DFT results

| compound | symmetry | system | method | remark | result |
|---|---|---|---|---|---|
| an isolated pair of neutral Si and Sr atoms | - | lowest electronic state found, relative to the separate atoms | scalar-relativistic PBE0 | not checked against measurements | interaction energy at a separation of 0.5 Å 1090.0 eV; interaction energy at a separation of 0.6 Å 613.3 eV; interaction energy at a separation of 0.7 Å 373.2 eV; interaction energy at a separation of 0.8 Å 243.7 eV; interaction energy at a separation of 0.9 Å 166.2 eV; interaction energy at a separation of 1 Å 114.8 eV |
| InGaZnO4 | P2/m, No. 10 | native O interstitial, Ga and Zn ordered in rows, charge -1, spin 1/2, about Cs symmetry, nucleus: In with 6 O at 2.12 to 2.24 Å, 5.96 Å from the atom with the most spin, mean of 2 alike | DD-PBE0 on HSE06 geometries | this charge is never the stable one; the state is in doubt | CQ(¹¹⁵In) 184 MHz; net unpaired spin inside the atomic Voronoi polyhedron 0.000 electrons |